Ga3AlP3Sb (P3m1); HISS; calculated largest E_g near the Fermi energy 0.455 eV; calculated HOMO-LUMO gap 0.455 eV
ordered In0.875Al0.125Sb (Amm2), neutral Al-on-In antisite defect (site 2 of 4), 32-atom host supercell; HSE06; calculated largest E_g near the Fermi energy 0.529 eV; calculated HOMO-LUMO gap 0.529 eV
In5Ga2P4As3 (Cm), neutral As vacancy (next to 1 Ga and 3 In), 42-atom cell; HSE06; calculated largest E_g near the Fermi energy 1.060 eV; calculated HOMO-LUMO gap 0.000 eV
PbCdSnS3 (P3m1), neutral S-on-Pb antisite defect, 24-atom host supercell; HISS+SOC; calculated largest E_g near the Fermi energy 1.269 eV; calculated HOMO-LUMO gap 1.269 eV